Crystal  Symmetry  Functional  Theoretical onset above band gap [eV]  Onset of direct absorption at 10 per μm [eV]  Direct absorption at 589 nm [per μm]  Efficiency of an ideal solar cell 0.5 μm thick by direct absorption [%]
BaSn3S4  Cmcm, #63  r2SCAN+rVV10 shifted to the HSE06 gap  0.59  1.99  11  10.9